Computed values

Crystal; Case; Method; Remark; Adsorption energy before reaction, E(adsorbed) − E(separated) [eV]; Reaction energy relative to the separated reactants [eV]
H-terminated Ge(111); reaction SiCl2(g) + H* → SiHCl2* (insertion in a surface bond) at a surface Ge atom, lateral cell area of 1.25 nm²; RPBE//r2SCAN+rVV10; not checked against measurements; 0.02; -1.25